formula, space group, system, functional, remark, result
gas-phase dissociative electron attachment e⁻ + HfH(vinyl)3 → HfH(vinyl)2 + C2H3⁻, -, -, CCSD(T)//ωB97X-D3(BJ), not checked against measurements, thermochemical threshold energy at 0 K 3.12 eV
wet-etch step in which aqueous HF2⁻ cleaves the SiC or SiCO model cluster SiF3-CH2SiH3 at the Si-C bond, -, "plus 3 explicit H2O, etchant conc. 1 M, proceeding associatively", LC-ωPBE-D3(BJ)/SMD//B3LYP-D4, this method missed its lab check, "Gibbs energy barrier at 25 °C (largest rise from the reactants or any minimum reached first) 111.4 kJ/mol; log10 of the Eyring rate per bond in s⁻¹ (25 °C, 1 mol/L of etchant) -6.7"
θ-alumina, -, "complex of a vacant aluminum site and a vacant oxygen site, charge 0, spin 1/2, on the Al site with 4 O at a mean 1.77 Å and the O site with 3 Al at a mean 1.83 Å, about Cs symmetry, nucleus: Al with 4 O at 1.75 to 1.81 Å, 3.13 Å from the atom with the most spin, mean of 2 alike", PBEsol on HSE06 geometries, -, quadrupole coupling eQVzz/h of ²⁷Al 5.68 MHz; net spin on the atom (in its Voronoi cell) -0.001 electrons
elementary step Al(acac)(CH3CH(CH2)CH3)2* → Al(acac)(CH3CH(CH2)CH3)* + CH3CH(CH2)CH3* over CoAl(110) with mixed Al/Co termination, -, acac: acetylacetonate, r²SCAN+rVV10//rev-vdW-DF2, the same calculation in rev-vdW-DF2 missed its lab check; the program warned about an electronic state; an earlier saddle may be higher; the slab's lower magnetic state isn't used, activation barrier from the adsorbed reactant 0.71 eV; energy of the transition state relative to the gas-phase reactant -1.65 eV
a-In–Ga–Zn–O with cation ratio In:Ga:Zn = 1:1:2, -, "O atom (of a hydroxyl; neighbours Zn at 1.98 Å (which has 4 O), In at 2.19 Å (5 O), In at 2.53 Å (6 O); H at 0.970 Å; 0.97 Å from the defect) at interstitial H (charge +1; as a hydroxyl; nearest metals Zn at 2.3 Å, In at 2.6 Å, In at 2.8 Å, Ga at 2.8 Å and Zn at 3.3 Å)", HSE06 on r²SCAN geometries, such values missed their lab check; a learned potential made the glass, quadrupole coupling C_Q of ¹⁷O -6.29 MHz; field-gradient asymmetry η 0.33
clean Ru(0001) surface, -, "reaction C4H10O3P* + H2 → BuPO3H2 + H* at a full inhibitor layer of butylphosphonic acid (bound by BuPO3H2 → PC4H10O3* + ½ H2; 5.7 per nm²), 1.57 nm² periodic slab, gas held at 10 Pa", transition-state theory on rev-vdW-DF2//r²SCAN+rVV10, r2SCAN+rVV10 missed its lab check on layers' densities and losses; includes a rearrangement of the surface, Arrhenius activation energy of the reaction from the adsorbed state (250 °C) 0.85 eV; log10 of the rate constant of the reaction from the adsorbed state in s⁻¹ (250 °C) 4.0
gaseous Sn(allyl)Me3, -, name: (allyl)trimethyltin, PBE0-D3(BJ)//ωB97X-D3(BJ), not checked against measurements, vertical ionization energy 8.22 eV; adiabatic ionization energy 7.45 eV
isolated slab with 8 metal-atom layers built from bulk ferroelectric Pca21 HfO2 in the (110) orientation, -, "polar along c, each face carrying 1 × 2 F in place of 1 O per 36 Å²", r²SCAN+rVV10, not checked against measurements, "mean cation Bader charge in cation layer 1 (counted from the surface, mean of both faces) 2.66 e; mean cation Bader charge in cation layer 2 (counted from the surface, mean of both faces) 2.67 e; mean cation Bader charge in cation layer 3 (counted from the surface, mean of both faces) 2.66 e; mean cation Bader charge in cation layer 4 (counted from the surface, mean of both faces) 2.66 e"
the reaction Ti(CH3)2Cp2* + H* → Ti(CH3)2(Cp)* + CpH* on Al-terminated Al3Ti(110), -, -, RPBE//rev-vdW-DF2, this method puts whole depositions too far uphill, reaction energy (each species adsorbed separately) 0.17 eV
silver (Ag), #225, "freestanding 1.74-nm-thick (110)-oriented thin film, 12-layer slab", RPBE on rescaled r²SCAN geometries, not checked against measurements, excess energy over the bulk crystal (0 K) 0.085 eV/atom; excess energy per nominal surface area (0 K) 0.66 J/m²
α-cristobalite SiO2(101) surface with 4.9 single silanol groups per nm², -, "O atom (in C6H17N2OZr; bonded to H and Zr; accepting an H bond from O) of the adsorbed product of the step O-Zr(NEtMe)3* + H2O → O-Zr(NEtMe)2(OH)* + HNEtMe (earlier: Zr(NEtMe)4 binds at O-H and loses NEtMe as HNEtMe), adsorbate coverage of 0.61 per nm²", HSE06 ΔSCF on r²SCAN+rVV10 geometries, not checked against measurements; the product may have lower forms, core-level O 1s binding-energy shift (relative to O bonded to 2 H in gaseous H2O) -2.93 eV
interstitial hydrogen in amorphous indium gallium oxide (In:Ga = 2:1), -, "180-atom cell, configuration 1", HSE06 (relaxed in HSE06), "a learned potential made the glass; the activation energy is too high, to judge by measurements", long-range migration barrier from the deepest site (charge +1) 1.33 eV
M-phase (P21/c) ZrO2 (001) film with 6 layers of metal ions and vacuum on both sides, -, after adsorption of 2 H2O per 27 Å² on each of the two surfaces, r²SCAN on r²SCAN+rVV10 geometries, the same calculation in r2SCAN+rVV10 missed its lab check, "surface energy (mean of both faces, relative to the crystal and free H2O at 0 K) -0.09 J/m2; energy change from the bare film (per H2O taken up, negative if favorable) -1.401 eV"
aqueous half-reaction [MnF4(H2O)2]⁻ + e⁻ ⇌ [MnF4]²⁻ + 2 H2O, -, -, r²SCAN-D4/SMD//B3LYP-D4 with no outer waters and a literature proton hydration energy, the same calculation in ωB97M-V/SMD missed its lab check; the method's mean absolute error on like measurements is 0.26 V, standard reduction potential vs SHE -0.67 V
TiN(100) (clean surface), -, "reaction [C5H8O2]H* + RuO4 → [C5H8O2]ORuO2(OH)* at a full inhibitor layer of pivalic acid (bound by tBuCOOH → C5H9O2* + ½ H2; 3.9 per nm²), A = 1.78 nm² per cell", r²SCAN+rVV10, not checked against measurements; the reference layer relaxed to a lower form, reaction energy (from the separated reactants to the adsorbed products) -1.15 eV
amorphous indium-gallium oxide (1:1 In:Ga), -, "O atom (bonded to 2 In and 1 Ga; 2.72 Å from the defect) at an O vacancy (charge 0; the missing O was bonded to 2 In and 1 Ga; nearest metals Ga at 1.5 Å, In at 1.7 Å, In at 2.7 Å, Ga at 3.1 Å and Ga at 3.2 Å)", DFT-r2SCAN, "such values missed their lab check; a learned potential made the glass; the sign means little, as η is near 1", quadrupole coupling C_Q of ¹⁷O -4.97 MHz; field-gradient asymmetry η 0.95
gas-phase reaction Al(N(CH3)2)2(CH3O) → AlH(N(CH3)2)2 + HCHO, -, -, RPBE//PBE0-D3(BJ), the same calculation in ωB97M-V missed its lab check on main-group barriers, activation enthalpy at 298 K (one step) 186.5 kJ/mol
gas-phase reaction MoCl4(OiPr) → MoCl3(OiPr) + Cl, -, -, ωB97M(2)//PBE0-D3(BJ), -, bond dissociation enthalpy at 298 K 244.7 kJ/mol
reaction Ni(dmap)2(g) + 1/2 Si2Cl6(g) → NiSi(s) + CH3N(CH3)CH2C(CH3)O(g) + CH3NCH2(g) + 3/2 C2H2(g) + 3 HCl(g) + H2O(g), -, dmap: 1-dimethylamino-2-propoxide, rev-vdW-DF2, "this method missed its lab check, putting depositions too far uphill", electronic reaction energy 6.63 eV; reaction free energy with each gas at 1 bar (200 °C) 1.11 eV; reaction free energy with each gas at 1 bar (300 °C) 0.11 eV; reaction free energy with each gas at 1 bar (400 °C) -0.89 eV
"C vacancy close to the SiO2/4H-SiC interface, SiO2 covering both polar faces of the 4H-SiC", -, "z = 0.6 Å on the 4H-SiC side of interface 2 (C-face (000-1) 4H-SiC against SiO2), bonded to 4 Si atoms", DFT-HSE06, one site in one model; the defect moves or rebonds away from this site; this method missed its lab check, vertical level above valence band of 4H-SiC (charge +2 to +1) 2.63 eV; relaxation energy after the vertical transition (charge +2 to +1) 1.22 eV; vertical level above valence band of 4H-SiC (charge +1 to +2) 0.30 eV; relaxation energy after the vertical transition (charge +1 to +2) 1.12 eV; mass-weighted displacement ΔQ between the charge states (+2/+1) 3.2 amu^½ Å
isolated system of one neutral carbon atom and one neutral lanthanum atom, -, for the lowest-energy unrestricted determinant found, scalar-relativistic Hartree-Fock, unlike r2SCAN's, net number of unpaired spins (0.15 Å apart) 1; net number of unpaired spins (0.2 Å apart) 1; net number of unpaired spins (0.25 Å apart) 1
reaction MoCl5(g) + 5 Zn(C2H5)2(g) → Mo(s) + 5 Zn(C2H5)Cl(g) + 5 C2H4(g) + 5/2 H2(g), -, -, rev-vdW-DF2, "this method missed its lab check, putting depositions too far uphill", electronic reaction energy -0.01 eV; reaction free energy with each gas at 1 bar (200 °C) -4.91 eV; reaction free energy with each gas at 1 bar (300 °C) -5.78 eV; reaction free energy with each gas at 1 bar (400 °C) -6.65 eV
gas-phase reaction GeH3(NiPr2) → GeH3(NHiPr) + propene, -, -, transition-state theory on PBE0-D3(BJ), not checked against measurements, log10 of the high-pressure rate constant in s⁻¹ (200 °C) -15.7; log10 of the high-pressure rate constant in s⁻¹ (300 °C) -10.7; log10 of the high-pressure rate constant in s⁻¹ (400 °C) -7.1
polar Pca2₁ phase of ZrO2 with 3.12 cat.% Be and compensating vacancies on 1.56% of O sites, -, "(001) film, -2% biaxial strain, Zr31BeO63 SQS cell, single domain, axis 1 = long axis, axis 3 ∥ P (fluorite reference)", DFT-r2SCAN, not checked against measurements, elastic constant C11 394 GPa; elastic constant C22 370 GPa; elastic constant C33 388 GPa; elastic constant C23 131 GPa; elastic constant C13 130 GPa; elastic constant C12 182 GPa